Calculated properties

Calculations on NaSnBi (P6_3mc, No. 186) with PET-MAD-S 1.6 (machine-learned potential) yield a shear modulus (Hill average) of 11.85 GPa, a Young's modulus (Hill average) of 30.43 GPa, an elastic constant C11 of 47.38 GPa, an elastic constant C12 of 15.98 GPa, an elastic constant C13 of 17.71 GPa and an elastic constant C33 of 24.56 GPa.